With HSE06 on r2SCAN geometries, we obtain for an In atom (bonded to 5 O and 1 H; to 5 O without the defect; 1.92 Å from the defect) at interstitial H (charge -1; as H on metal; nearest metals In at 1.9 Å, In at 1.9 Å, Ga at 3.2 Å, Ga at 3.2 Å and Zn at 3.3 Å) in InGaZnO4 (amorphous, low density, 4.75 g/cm³) (remark: such values missed their lab check, which had only other elements; a learned potential made the glass; usually not the lowest form at this charge; includes a lasting rearrangement of the glass) a ¹¹⁵In nuclear quadrupole coupling constant (C_Q) of -162 MHz.

Calculations on an In atom (with a share of the trapped electrons; neighbours O at 2.10, 2.17, 2.18, 2.41 and 2.41 Å; nearest metal In at 3.04 Å; 2.58 Å from the defect) at an O vacancy holding one H (charge -1; as H on metal; the missing O was bonded to 3 In and 1 Zn; nearest metals In at 1.7 Å, Zn at 2.1 Å, In at 2.5 Å, In at 2.6 Å and In at 3.4 Å) in amorphous 5:1:3 indium-gallium-zinc oxide with r2SCAN meta-GGA (remark: such values missed their lab check, which had only other elements; a learned potential made the glass; it may ionize in a larger cell; metals trap two of the electrons, and in HSE06 such forms are almost never as stable as charge +1) yield a ¹¹⁵In nuclear quadrupole coupling constant (C_Q) of -193 MHz and a quadrupolar asymmetry of 0.70.

With r2SCAN with semicore states, we obtain for an In atom (bonded to 5 O at 2.05 to 2.26 Å) in amorphous 10:1:1 indium-gallium-zinc oxide (defect-free, quenched sample 2) (remark: such values missed their lab check, which had only other elements; a learned potential made the glass) a ¹¹⁵In nuclear quadrupole coupling constant (C_Q) of -248 MHz.

With LAK on r2SCAN geometries, we obtain for an In atom (bonded to 5 O; 2.55 Å from the defect) at interstitial H (charge -1; as a hydroxyl; nearest metals In at 2.4 Å, In at 2.4 Å, In at 2.5 Å, In at 2.9 Å and Ga at 3.0 Å) in amorphous 4:1:1 indium-gallium-zinc oxide (remark: such values missed their lab check, which had only other elements; a learned potential made the glass; metals trap two of the electrons, and in HSE06 such forms are almost never as stable as charge +1; includes a lasting rearrangement of the glass) a ¹¹⁵In nuclear quadrupole coupling constant (C_Q) of 293 MHz.

With r2SCAN meta-GGA, we obtain for an In atom (bonded to 6 O at 2.08 to 2.60 Å) in amorphous In-Ga-Zn oxide (In:Ga:Zn = 3:1:2) (defect-free, quenched sample 4) (remark: such values missed their lab check, which had only other elements; a learned potential made the glass) a ¹¹⁵In nuclear quadrupole coupling constant (C_Q) of 216 MHz and a quadrupolar asymmetry of 0.54.

With LAK on r2SCAN geometries, we obtain for an In atom (bonded to 6 O and 1 H; to 6 O without the defect; 2.32 Å from the defect) at interstitial H (charge -1; as H on metal; nearest metals Ga at 1.5 Å, In at 2.3 Å, In at 2.9 Å, In at 3.1 Å and In at 3.3 Å) in amorphous 2:1:1 indium-gallium-zinc oxide (remark: such values missed their lab check, which had only other elements; a learned potential made the glass; usually not the lowest form at this charge; includes a lasting rearrangement of the glass) a ¹¹⁵In nuclear quadrupole coupling constant (C_Q) of 168 MHz.

With HSE06 on r2SCAN geometries, we obtain for an In atom (bonded to 6 O; 2.79 Å from the defect) at interstitial H (charge +1; as a hydroxyl; nearest metals Zn at 2.4 Å, Zn at 2.5 Å, Ga at 2.6 Å, In at 2.7 Å and In at 2.8 Å) in amorphous 4:2:3 indium-gallium-zinc oxide (remark: such values missed their lab check, which had only other elements; a learned potential made the glass) a ¹¹⁵In nuclear quadrupole coupling constant (C_Q) of -82 MHz.

Calculations on an In atom (neighbours O at 2.06, 2.08, 2.14, 2.18 and 2.28 Å; nearest metal In at 3.22 Å; 2.65 Å from the defect) at interstitial H (charge +1; as a hydroxyl; nearest metals Ga at 2.5 Å, Zn at 2.6 Å, In at 2.7 Å, In at 2.9 Å and In at 3.1 Å) in amorphous 3:1:1 indium-gallium-zinc oxide with r2SCAN meta-GGA (remark: such values missed their lab check, which had only other elements; a learned potential made the glass) yield a ¹¹⁵In nuclear quadrupole coupling constant (C_Q) of -283 MHz and a quadrupolar asymmetry of 0.42.

Calculations on an In atom (bonded to 6 O; 3.57 Å from the defect) at an O vacancy holding one H (charge -1; as H on metal; the missing O was bonded to 1 In and 3 Zn; nearest metals Zn at 1.6 Å, Zn at 1.8 Å, In at 2.0 Å, Zn at 2.2 Å and Zn at 3.1 Å) in amorphous 5:1:6 indium-gallium-zinc oxide with r2SCAN meta-GGA (remark: such values missed their lab check, which had only other elements; a learned potential made the glass; it may ionize in a larger cell; metals trap two of the electrons, and in HSE06 such forms are almost never as stable as charge +1) yield a ¹¹⁵In nuclear quadrupole coupling constant (C_Q) of 145 MHz and a quadrupolar asymmetry of 0.88.

Calculations on an In atom (with a share of the trapped electrons; neighbours O at 2.20, 2.24, 2.27 and 2.33 Å; nearest metal Zn at 2.77 Å; 1.72 Å from the defect) at an O vacancy (charge 0; the missing O was bonded to 2 In and 2 Zn; nearest metals Zn at 1.7 Å, In at 1.7 Å, In at 2.3 Å, Zn at 3.0 Å and Ga at 3.5 Å) in amorphous 1:1:2 indium-gallium-zinc oxide with HSE06 on r2SCAN geometries (remark: such values missed their lab check, which had only other elements; a learned potential made the glass; the structure isn't a minimum in HSE06; the sign means little, as η is near 1) yield a ¹¹⁵In nuclear quadrupole coupling constant (C_Q) of 211 MHz and a quadrupolar asymmetry of 0.86.

With HSE06 on r2SCAN geometries, we obtain for an In atom (bonded to 6 O; 3.77 Å from the defect) at an O vacancy (charge +2; the missing O was bonded to 4 In; nearest metals In at 2.2 Å, In at 2.5 Å, In at 2.9 Å, In at 3.0 Å and In at 3.6 Å) in In2O3 (amorphous) (remark: such values missed their lab check, which had only other elements; a learned potential made the glass) a ¹¹⁵In nuclear quadrupole coupling constant (C_Q) of 150 MHz.

With LAK on r2SCAN geometries, we obtain for an In atom (bonded to 5 O; 3.90 Å from the defect) at an O vacancy (charge +2; the missing O was bonded to 1 In and 2 Ga; nearest metals Ga at 2.1 Å, In at 2.3 Å, Ga at 2.8 Å, In at 3.4 Å and Ga at 3.4 Å) in In-Ga-O in the amorphous phase (In:Ga at. ratio 3:1) (remark: such values missed their lab check, which had only other elements; a learned potential made the glass; includes a lasting rearrangement of the glass; the sign means little, as η is near 1) a ¹¹⁵In nuclear quadrupole coupling constant (C_Q) of -163 MHz.